Simulation summary

compound, symmetry, system, functional, result
Pt2Mn4C, "Fd-3m, No. 227", -, PBE, magnetic moment per atom 1.86 μ_B/atom
In6GaAlN8, Pm, -1.5% biaxial strain in the (001) plane, PBE, d_max from Al to its first coordination shell 2.027 Å; strain component in the direction normal to (001) 0.969 %